Calculated properties

InGaAlAs3 (No. 44), (1 0 0) slab, t_film = 6.2 Å | PBEsol+D3 (remark: doubtful: it includes the strain energy of another functional's geometry) | surface energy 0.87 J/m²
In5Sb3 (No. 139) | PET-OMAD-S (machine-learned potential) | elastic constant C44 6.00 GPa | highest zone-centre vibration of the computed cell 115.3 cm⁻¹ | Poisson's ratio (Hill average) 0.406 | longitudinal speed of sound in a polycrystal 2.832 km/s | transverse speed of sound in a polycrystal 1.129 km/s | elastic Debye temperature 128.3 K
Fe3Pt6NiAg2 (C2/m) | WC | net magnetic moment 1.07 μB per atom
BaSnF6 (No. 148), (11-20) slab, t_film = 7.6 Å | PBE | surface energy 0.14 J/m²
GaBAs2 (No. 115) | r2SCAN | mean electron effective mass 0.25 electron masses
MgSc2N2F2 (No. 216) | PBE | volume 13.5 Å³ per atom
ordered Hf0.6Zr0.4N (No. 166), neutral vacancy on the N sublattice (V_N) (next to 6 Hf), supercell size: 30 atoms | r2SCAN | density of states within about 0.4 eV of the Fermi level 0.309 states/eV per atom
TiGeSi (Fdd2), (100) surface, 3.7 Å film | r2SCAN (remark: doubtful: it includes the strain energy of another functional's geometry) | surface energy 1.64 J/m²
In5GaP6 (P3m1) | r2SCAN | computed widest gap near the Fermi level 0.897 eV | computed gap between filled and empty levels 0.897 eV
SnSi5C6 (No. 156), N incorporated on the C sublattice (N_C) (site 1 of 6), 4.17% N doping | PBEsol (remark: doubtful) | net spin moment of the cell 0.397 μB | largest spin moment on one atom 0.009 μB
BeZrB (No. 187) | r2SCAN | density of states within about 0.4 eV of the Fermi level 0.385 states/eV per atom
ordered InP0.5Sb0.5 (No. 160) | PBEsol | volume 29.9 Å³ per atom
C3Si2 (No. 160), neutral vacancy on the Si sublattice (V_Si) (site 1 of 4), silicon-rich, 40 atoms/cell | PBEsol | formation energy 6.01 eV
TiTaSi4 (No. 38) | r2SCAN | volume 14.4 Å³ per atom
ordered ZrSi0.5Ge0.5 (No. 31), (0 1 0) slab, t_film = 21.0 Å | SevenNet-0 (machine-learned potential) | surface energy 1.84 J/m²
Ta2NbN3 (No. 189), (10-10) slab, t_film = 9.0 Å | PBE | density of states within about 0.2 eV of the Fermi level 0.495 states/eV per atom
Li4NH (I41/a), (110) surface, 3.4 Å film | PBE+D2 (remark: doubtful: it includes the strain energy of another functional's geometry) | surface energy 1.03 J/m²
SnGeSi4 (P3m1) | SCAN | hole mass (harmonic mean over directions) 0.174 m_e
WSiC2 (P3m1), Ga substituting for Si (site 2 of 2), 1 in 8 | r2SCAN (remark: doubtful: it includes the strain energy of another functional's geometry) | substitution energy 1.37 eV
Nb2W3 (No. 139), neutral vacancy on the W sublattice (V_W) (next to 8 W), supercell size: 25 atoms | r2SCAN | density of states within about 0.4 eV of the Fermi level 0.715 states/eV per atom
NbAs2 (No. 12), neutral Nb self-interstitial (Nb_i), arsenic-rich, 36 atoms/cell | PET-OMat-S (machine-learned potential) | formation energy 2.89 eV
TaC (No. 139), (001) biaxial strain, ε_∥ = -2% | LDA (remark: doubtful: the k-mesh, or the interpolation on it, may be too coarse) | density of states within about 0.4 eV of the Fermi level 0.306 states/eV per atom
L10 TiGa (P4/mmm), (110) surface, 3.9 Å film | PBEsol | density of states within about 0.2 eV of the Fermi level 2.108 states/eV per atom
Pd (Fm-3m) | PBEsol (remark: doubtful) | density of states within about 0.4 eV of the Fermi level 1.587 states/eV per atom